{"formula": "Fe₃CoNi₃(112̄0) surface", "sg": "R3m", "case": "6.2 Å film", "xc": "r²SCAN", "electronic density of states near the Fermi level (within about 0.2 eV) [states/eV per atom]": 0.752, "spin polarization ratio near the Fermi energy [%]": -57.67, "maximum local spin moment [μB]": 3.240}
{"formula": "AgAl3", "sg": "Pmmn", "case": "(100) surface, 4.4 Å film", "xc": "vdW-DF-cx", "electronic density of states near the Fermi level (within about 0.2 eV) [states/eV per atom]": 0.422}
{"formula": "SrRh₂O₆", "sg": "P3̄1m", "xc": "r²SCAN", "electronic density of states near the Fermi level (within about 0.2 eV) [states/eV per atom]": 0.487, "spin polarization ratio near the Fermi energy [%]": -91.13, "maximum local spin moment [μB]": 0.919}
{"formula": "TiNbNi(010) surface", "sg": "Ima2", "case": "12.1 Å film", "xc": "r2SCAN+rVV10", "electronic density of states near the Fermi level (within about 0.2 eV) [states/eV per atom]": 1.071}
{"formula": "ZrTiSi", "case": "thin film exposing the (001) face, about 7 Å thick (on the ordered crystal's own axes), with V for the outermost Zr", "xc": "PBEsol", "electronic density of states near the Fermi level (within about 0.2 eV) [states/eV per atom]": 0.897, "spin polarization ratio near the Fermi energy [%]": -34.73, "maximum local spin moment [μB]": 0.451}
{"formula": "La₂AuCu", "case": "thin film exposing the (110) face, about 8 Å thick (on the ordered crystal's own axes), with Hg for the outermost Au", "xc": "mBEEF", "electronic density of states near the Fermi level (within about 0.2 eV) [states/eV per atom]": 0.812}
{"formula": "MgMnPd₆", "sg": "I4mm", "xc": "HSE06", "electronic density of states near the Fermi level (within about 0.2 eV) [states/eV per atom]": 0.443, "spin polarization ratio near the Fermi energy [%]": -54.63, "maximum local spin moment [μB]": 4.425}
{"formula": "Hf4CuZn3", "sg": "P4/mmm", "case": "(110) surface, 9.1 Å film", "xc": "BEEF-vdW", "electronic density of states near the Fermi level (within about 0.2 eV) [states/eV per atom]": 1.045}
{"formula": "ScPd2Cu", "sg": "I4/mmm", "case": "(100) surface, 10.1 Å film", "xc": "BEEF-vdW", "electronic density of states near the Fermi level (within about 0.2 eV) [states/eV per atom]": 0.464}
{"formula": "WMo₉", "sg": "P4/mmm", "xc": "SG4", "remark": "doubtful", "electronic density of states near the Fermi level (within about 0.2 eV) [states/eV per atom]": 0.621}
{"formula": "half-Heusler ScPtSn(110) surface", "case": "9.0 Å film", "xc": "BEEF-vdW", "electronic density of states near the Fermi level (within about 0.2 eV) [states/eV per atom]": 0.873}
{"formula": "Sc₅In₂Al(100) surface", "sg": "I4/mmm", "case": "6.7 Å film", "xc": "LDA", "electronic density of states near the Fermi level (within about 0.2 eV) [states/eV per atom]": 1.461}